First-principles data

compound, space group, case, functional, remark, defect formation enthalpy ΔH_f [eV]
Ag₃Te, Pm-3m, "neutral Ag monovacancy, Ag-rich environment, 32 atoms per supercell", DFT-PBEsol, doubtful, 0.05